Computed values

C3H7PO2 [P-1], at 2 GPa by DD-PBE0 → computed E_gap 7.09 eV
RuAl5 [P4/mmm] by MS2 (remark: doubtful) → D(E) averaged from about 0.2 eV below to about 0.2 eV above EF 0.299 states/eV per atom
Sr4Zn [I4/mmm], +1.2% equibiaxial strain in (100) by r2SCAN meta-GGA → c lattice constant 27.63 Å, ρ_calc 3.027 g/cc, mean distance to the closest neighbouring atom 3.666 Å, minimum first-shell coordination distance d_min of Zn 3.420 Å, largest Zn–ligand distance in the first coordination shell 3.420 Å, strain along the (100) plane normal -0.237 %
Ta4C5 [I4/m] by SevenNet-l3i5 (machine-learned potential) → elastic stiffness coefficient c44 129.9 GPa, Poisson's ratio (Hill) 0.258, longitudinal wave velocity of the polycrystalline aggregate 6.306 km s⁻¹, shear sound speed (polycrystalline) 3.604 km s⁻¹, Debye temperature (elastic) 517.6 K
BaPb2Sc4O9 [R-3m] by GGA-PBEsol → computed minimum direct band gap 2.207 eV
Pb3H4Br2 [P-3m1] by SevenNet-l3i5 (machine-learned potential) → lowest zone-centre optic mode frequency (negative when imaginary) -428.7 cm^-1
InGaAl2N4 [C2/m] by DD-PBE0 → computed minimum direct band gap 3.425 eV
AcCd2BiO6 [R3], -3.6% biaxial strain in the (0001) plane, other dimensions held by mBJ → effective mass of electrons 0.45 m0